{"compound": "surface step CH3C(CH)CH2* + O* → CH3C(CH)CH* + OH* on the (110) face of tungsten", "method": "harmonic transition-state theory on r²SCAN+rVV10//rev-vdW-DF2", "remark": "the same calculation in rev-vdW-DF2 missed its lab check on barriers", "log10 of the forward rate coefficient in s⁻¹ per surface site at 200 °C, for unit coverages of the reactants": -0.7, "log10 of the forward rate coefficient in s⁻¹ per surface site at 300 °C, for unit coverages of the reactants": 1.7, "log10 of the forward rate coefficient in s⁻¹ per surface site at 400 °C, for unit coverages of the reactants": 3.4, "log10(k_rev/s⁻¹) at 300 °C, per site at unit coverages": 7.9}
{"compound": "surface step H2O* + Cl* → HCl* + OH* on the (211) face of rhodium", "method": "harmonic transition-state theory on RPBE//rev-vdW-DF2", "remark": "freeing the products takes more than this barrier; a reactant or product has no intact minimum", "log10 of the forward rate coefficient in s⁻¹ per surface site at 200 °C, for unit coverages of the reactants": -0.1, "log10 of the forward rate coefficient in s⁻¹ per surface site at 300 °C, for unit coverages of the reactants": 2.0, "log10 of the forward rate coefficient in s⁻¹ per surface site at 400 °C, for unit coverages of the reactants": 3.4}
{"compound": "SiF2(CH3)2* → SiF(CH3)2* + F* on Mo(110)", "method": "harmonic transition-state theory on RPBE//rev-vdW-DF2", "remark": "the reactant is unbound in this method, so this means little", "log10(kf/s⁻¹) at 200 °C": 0.2, "log10(kf/s⁻¹) at 300 °C": 2.0, "log10(kf/s⁻¹) at 400 °C": 3.3}
{"compound": "reaction Si3H8* → SiH3SiH2SiH2* + H* on Si-terminated ZrSi2(021) (axes c < a < b)", "method": "harmonic transition-state theory on rev-vdW-DF2", "remark": "this method missed its lab check on barriers; a pose with a barely broken bond is lower", "log10(kf/s⁻¹) at 200 °C": 11.6, "log10(kf/s⁻¹) at 300 °C": 11.8, "log10(kf/s⁻¹) at 400 °C": 11.9}
{"compound": "SiCl2CH3* → CH3* + SiCl2* on Si-terminated C54-TiSi2(111)", "method": "harmonic transition-state theory on rev-vdW-DF2", "remark": "this method missed its lab check on barriers", "log10(kf/s⁻¹) at 200 °C": 3.6, "log10(kf/s⁻¹) at 300 °C": 5.1, "log10(kf/s⁻¹) at 400 °C": 6.2, "log10(k_rev/s⁻¹) at 300 °C, per site at unit coverages": 7.8}
{"compound": "elementary step CH2NH2* + * → CH2NH* + H* on Mo3Si(110) with Si termination", "method": "harmonic transition-state theory on rev-vdW-DF2", "remark": "this method missed its lab check on barriers", "log10(kf/s⁻¹) at 200 °C": 1.5, "log10(kf/s⁻¹) at 300 °C": 3.5, "log10(kf/s⁻¹) at 400 °C": 4.9, "log10(k_rev/s⁻¹) at 300 °C, per site at unit coverages": 6.2}
{"compound": "surface reaction RuH(PF2)(PF3)2_ads → RuH(PF3)2_ads + PF2_ads over Ru(0001)", "method": "harmonic transition-state theory on RPBE//rev-vdW-DF2", "remark": "the saddle has no imaginary mode on a rigid slab; an earlier saddle may be higher", "log10(kf/s⁻¹) at 200 °C": 5.8, "log10(kf/s⁻¹) at 300 °C": 7.1, "log10(kf/s⁻¹) at 400 °C": 8.0}
{"compound": "reaction Ir(acac)(CO)2* + H* → Ir(CO)2* + Hacac* on Ir(211)", "system": "Hacac: acetylacetone (enol), acac: acetylacetonate", "method": "harmonic transition-state theory on optB88-vdW//rev-vdW-DF2", "remark": "the same calculation in rev-vdW-DF2 missed its lab check on barriers", "log10 of the forward rate coefficient in s⁻¹ per surface site at 200 °C, for unit coverages of the reactants": -6.4, "log10 of the forward rate coefficient in s⁻¹ per surface site at 300 °C, for unit coverages of the reactants": -2.9, "log10 of the forward rate coefficient in s⁻¹ per surface site at 400 °C, for unit coverages of the reactants": -0.4, "log10(k_rev/s⁻¹) at 300 °C, per site at unit coverages": -1.7}
{"compound": "reaction Al(CH3CH(CH2)CH3)2(acac)* → Al(CH3CH(CH2)CH3)2* + acac* on Al-terminated RuAl(100)", "system": "acac: acetylacetonate", "method": "harmonic transition-state theory on RPBE//rev-vdW-DF2", "remark": "a lower path, on which other bonds change too, may exist; a much lower path may exist; no saddle, and the path may rise further", "log10(kf/s⁻¹) at 200 °C": -8.7, "log10(kf/s⁻¹) at 300 °C": -4.6, "log10(kf/s⁻¹) at 400 °C": -1.7, "log10(k_rev/s⁻¹) at 300 °C, per site at unit coverages": 5.6, "log10 of the reaction probability per incident gas molecule at 300 °C": -19.6}
{"compound": "elementary step SiH2F2* + * → SiH2F* + F* on NiSi2(111) with Si termination", "method": "harmonic transition-state theory on rev-vdW-DF2", "remark": "this method missed its lab check on barriers", "log10(kf/s⁻¹) at 200 °C": 2.0, "log10(kf/s⁻¹) at 300 °C": 3.7, "log10(kf/s⁻¹) at 400 °C": 4.8, "log10(k_rev/s⁻¹) at 300 °C, per site at unit coverages": -0.7, "log10 of the reaction probability per incident gas molecule at 300 °C": -9.8}
{"compound": "CH2CH* → CH2* + CH* step on Si-terminated RhSi(011), MnP prototype, with b < a < c", "method": "harmonic transition-state theory on r²SCAN+rVV10//rev-vdW-DF2", "remark": "the same calculation in rev-vdW-DF2 missed its lab check on barriers", "log10(kf/s⁻¹) at 200 °C": -4.9, "log10(kf/s⁻¹) at 300 °C": -2.0, "log10(kf/s⁻¹) at 400 °C": 0.0, "log10(k_rev/s⁻¹) at 300 °C, per site at unit coverages": 5.8}
{"compound": "elementary step AlCl2F* + * → AlCl2* + F* on Al3Ta(110) with Al termination", "method": "harmonic transition-state theory on RPBE//rev-vdW-DF2", "log10(kf/s⁻¹) at 200 °C": 6.2, "log10(kf/s⁻¹) at 300 °C": 7.4, "log10(kf/s⁻¹) at 400 °C": 8.3, "log10(k_rev/s⁻¹) at 300 °C, per site at unit coverages": 12.5, "log10 of the reaction probability per incident gas molecule at 300 °C": 0.0}
{"compound": "surface dissociation step CH3C(CH2)OH* + * → CH3C(CH)OH* + H* on Co/Si-terminated CoSi2(110)", "method": "harmonic transition-state theory on rev-vdW-DF2", "remark": "this method missed its lab check on barriers", "log10(kf/s⁻¹) at 200 °C": 6.0, "log10(kf/s⁻¹) at 300 °C": 7.5, "log10(kf/s⁻¹) at 400 °C": 8.6, "log10(k_rev/s⁻¹) at 300 °C, per site at unit coverages": 7.0, "log10 of the reaction probability per incident gas molecule at 300 °C": -0.3}
{"compound": "the reaction CH2OH* → HCHO* + H* on Mo/N-terminated β-Mo2N(001)", "method": "harmonic transition-state theory on r²SCAN+rVV10//rev-vdW-DF2", "remark": "the same calculation in rev-vdW-DF2 missed its lab check on barriers; the program warned about an electronic state", "log10(kf/s⁻¹) at 200 °C": 7.4, "log10(kf/s⁻¹) at 300 °C": 8.3, "log10(kf/s⁻¹) at 400 °C": 9.0}
{"compound": "the reaction Ti(N(CH3)2)2N* → Ti(N(CH3)2)N* + N(CH3)2* on N/Ti-terminated TiN(100)", "method": "harmonic transition-state theory on rev-vdW-DF2", "remark": "this method missed its lab check on barriers", "log10(kf/s⁻¹) at 200 °C": -6.7, "log10(kf/s⁻¹) at 300 °C": -3.3, "log10(kf/s⁻¹) at 400 °C": -0.8, "log10(k_rev/s⁻¹) at 300 °C, per site at unit coverages": 9.1}
{"compound": "surface reaction TaF4(a) → TaF3(a) + F(a) on the N termination of ε-TaN(10-11)", "method": "harmonic transition-state theory on RPBE//rev-vdW-DF2", "log10(kf/s⁻¹) at 200 °C": 8.7, "log10(kf/s⁻¹) at 300 °C": 9.5, "log10(kf/s⁻¹) at 400 °C": 10.1, "log10(k_rev/s⁻¹) at 300 °C, per site at unit coverages": 3.4}